First-principles data

monoclinic Cu5 Ni1(010) surface (#12), 11.3 Å thick; DFT-LDA (remark: doubtful); N(E) within ~0.2 eV of EF: 0.404 states/eV per atom
monoclinic ordered Hf0.5Zr0.5In(010) surface (#11), 6.1 Å thick; DFT-LDA (remark: doubtful: it includes the strain energy of another functional's geometry); E_surf: 1.63 J m-2
trigonal As2 Ga1 In2 Sb1(11-20) surface (#156), 8.6 Å thick; GGA-PBEsol; ionization energy: 4.78 eV
orthorhombic Mo1 Si4 Ti3 (#47), iron on the molybdenum site, 1 in every 4, with -1.5% equibiaxial strain parallel to (010) in the ordered crystal's frame; GGA-PBEsol; N(E) within ~0.4 eV of EF: 0.654 states/eV per atom; spin polarization around the Fermi energy: -0.69 %; total spin moment ms of the cell: 1.975 Bohr magnetons; maximum atom-resolved spin moment: 1.711 Bohr magnetons
Ti4C3N (Pm-3m), neutral Ti vacancy (next to 4 C and 2 N), 32-atom cell, from the pure elements; MACE-MPA-0 (machine-learned potential); formation energy: 6.71 eV
trigonal ordered In0.5Ga0.5Sb(11-20) surface (#156), 8.9 Å thick; HSE; computed band gap: 1.48 eV; vs measured: bulk In0.5Ga0.5Sb (alloy, F-43m): band gap = 0.43 eV
monoclinic Ni12 Pd1 Pt2 (#12); GGA-PBEsol; N(E) within ~0.4 eV of EF: 1.560 states/eV per atom; spin polarization around the Fermi energy: -64.93 %; maximum atom-resolved spin moment: 0.717 Bohr magnetons
HfZrS2Te2 (Pm); DFT-LDA (remark: doubtful: it includes the strain energy of another functional's geometry); formation energy per atom: -1.27 eV per atom
BaSrTi2O6 (Amm2), N substituting for O (site 4 of 4), 16.7% N; GGA-PBEsol; lattice parameter along the a axis: 3.942 angstrom; unit-cell edge length b: 7.970 angstrom; lattice constant c: 7.970 angstrom; mean dopant–neighbour distance over the 2 closest atoms: 1.983 angstrom; volume change per atom: 1.652 %
rhombohedral Cd1 Pb1 Se1 Te1 (#160), aluminum on the cadmium site, 14.3% Al-doped; GGA-PBE; lattice parameter along the a axis: 4.372 angstrom; lattice constant c: 21.06 angstrom; mean dopant–neighbour distance over the 6 closest atoms: 2.769 angstrom; volume change per atom: -0.705 %
As2 Co2 Th1, (100) film, roughly 8 angstroms thick, using the ordered phase's crystallographic axes; GGA-PBEsol; work function Φ: 4.07 eV
trigonal Cd2 Hg1 Se1 Te2(11-20) surface (#156), 9.0 Å thick; PET-MAD-S 1.6 (machine-learned potential); E_surf: 0.24 J m-2
trigonal Cd4 Hg2 S1 Se5 (#156); GGA-PBEsol; formation energy per atom: -0.45 eV per atom
trigonal ordered In0.75Al0.25Se (#156); PBE+D3(BJ); lattice parameter along the a axis: 3.940 angstrom; lattice constant c: 16.61 angstrom; density: 5.110 g/cc; average nearest-neighbour interatomic distance: 2.607 angstrom; mean separation ⟨d⟩ between aluminum and its 4 closest neighbors: 2.548 angstrom
orthorhombic Ag1 Cu2 Sn1(100) surface (#31), 6.7 Å thick; GGA-PBE; N(E) within ~0.2 eV of EF: 0.381 states/eV per atom
rhombohedral O3 Ti1 V1 (#161), zirconium on the titanium site, 1/8 substitution; GGA-PBE; computed max. energy gap near EF: 0.327 eV; computed ε(lowest unoccupied) − ε(highest occupied): 0.327 eV
As2 S1 Sb2 Se1 Te4, sheet; GGA-PBEsol (remark: doubtful); ionization energy: 5.40 eV
1T-tantalum disulfide; PBE+D3(BJ); formation energy per atom: -1.15 eV per atom; vs measured: TaS2 (hexagonal): formation enthalpy = -354 kJ/mol (298 K)
orthorhombic Ag7 Au1 (#25), neutral vacant gold site, simulation box of 32 atoms; GGA-PBEsol; N(E) within ~0.4 eV of EF: 0.273 states/eV per atom
hexagonal N3 Nb2 Ta1 (#187), neutral native nitrogen interstitial, 24-atom supercell, elemental reference states; GGA-PBE (remark: doubtful: it includes the strain energy of another functional's geometry); formation energy: 5.41 eV
KFeSe2 (C2/c), neutral K vacancy, 32-atom cell; r²SCAN; mean outward NN displacement Δr around the defect: 0.055 angstrom; maximum displacement of a host atom from its unrelaxed position: 0.206 angstrom
monoclinic Se4 Sn1 Zr1 (#10); PBE+D3(BJ); atomic volume: 25.2 Å³ per atom
In4Se3S (Pm-3m); r²SCAN+rVV10; formation energy per atom: -0.56 eV per atom
orthorhombic osmium diboride, neutral vacant boron site, simulation box of 24 atoms; GGA-PBE; N(E) within ~0.4 eV of EF: 0.192 states/eV per atom
orthorhombic C1 Li1 (#71), phosphorus on the carbon site, 1/16 substitution; GGA-PBEsol; total spin moment ms of the cell: 0.927 Bohr magnetons; maximum atom-resolved spin moment: 0.165 Bohr magnetons
cubic cadmium fluoride(111) surface, 6.3 Å thick; GGA-PBE; ionization energy: 8.27 eV; vs measured: CdF2 (Fm-3m): ionisation energy = 11.7 eV (photoemission threshold, UPS)
wurtzite boron phosphide(10-10) surface, 8.3 Å thick; HSE06@PBE; E_vac − E_CBM: 4.07 eV
rhombohedral Ag5 I1 O6 (#167); MACE-MPA-0 (machine-learned potential); formation energy per atom: -0.32 eV per atom
monoclinic Bi3 Sb1 Se1 Te5(010) surface (#8), 8.6 Å thick; PBEsol+D3; computed band gap: 0.29 eV
VS2 (P-3m1), sheet, 1 layer; MACE-MPA-0 (machine-learned potential) (remark: doubtful: it includes the strain energy of another functional's geometry); formation energy per atom: -0.85 eV per atom
TiPtSe2Te2, sheet; r²SCAN; N(E) within ~0.4 eV of EF: 0.362 states/eV per atom
CoNiSi4 (Pmmn), (100) surface, 3.8 Å film; r²SCAN (remark: doubtful: it includes the strain energy of another functional's geometry); E_surf: 1.67 J m-2